{"compound": "Li₃Ba₃CuZnGe₂SiS₁₂", "space_group": "P1", "method": "DFT (r2SCAN)", "volume [A^3/atom]": 23.4}
{"compound": "NbAlB4", "space_group": "P6/mmm", "method": "DFT (r2SCAN)", "heat of formation [eV/atom]": -0.41}